compound, method, result
orthorhombic LaYO3(001) deposited on cubic CdSe(110), r²SCAN+rVV10 with HSE06 band edges, valence band offset Ev(LaYO3) − Ev(CdSe) -0.838 eV; conduction band offset Ec(LaYO3) − Ec(CdSe) 4.13 eV
F-43m CuBr(100) on Fd-3m ZnCr2O4(100), r²SCAN+rVV10 with HSE06 band edges, valence band offset Ev(CuBr) − Ev(ZnCr2O4) 1.38 eV; conduction band offset Ec(CuBr) − Ec(ZnCr2O4) -0.685 eV
scheelite-type HfGeO4(001) deposited on cubic LiCl(100), r²SCAN+rVV10 with HSE06 band edges, valence band offset Ev(HfGeO4) − Ev(LiCl) -0.352 eV; conduction band offset Ec(HfGeO4) − Ec(LiCl) -2.00 eV
palmierite-type Sr3V2O8(0001) deposited on hexagonal WSe2(0001), r²SCAN+rVV10 with HSE06 band edges, valence band offset Ev(Sr3V2O8) − Ev(WSe2) -0.784 eV; conduction band offset Ec(Sr3V2O8) − Ec(WSe2) 3.03 eV
I-42m Cu2ZnGeSe4(101) on R-3c Al2O3(01-12), r²SCAN+rVV10 with HSE06 band edges, valence band offset Ev(Cu2ZnGeSe4) − Ev(Al2O3) 3.45 eV; conduction band offset Ec(Cu2ZnGeSe4) − Ec(Al2O3) -3.95 eV
6H SiC(0001)B on Fm-3m Be2C(111), r²SCAN+rVV10 with HSE06 band edges, valence band offset Ev(SiC) − Ev(Be2C) -2.45 eV; conduction band offset Ec(SiC) − Ec(Be2C) -1.45 eV
hexagonal BeO(11-20) deposited on pyrite-type RuTe2(100), r²SCAN+rVV10 with HSE06 band edges, valence band offset Ev(BeO) − Ev(RuTe2) -2.90 eV; conduction band offset Ec(BeO) − Ec(RuTe2) 6.00 eV
"tetragonal CuAlS2(101) deposited on rock-salt NaI(100), lattice match 2", r²SCAN+rVV10 with HSE06 band edges, valence band offset Ev(CuAlS2) − Ev(NaI) 0.329 eV; conduction band offset Ec(CuAlS2) − Ec(NaI) -1.00 eV